At the PET-OMat-S+D3(BJ) (machine-learned potential) level, monoclinic In4GaAlSb6 (Cm, monoclinic) shows a shear modulus (Hill average) of 20.22 GPa and a Young's modulus (Hill average) of 52.74 GPa.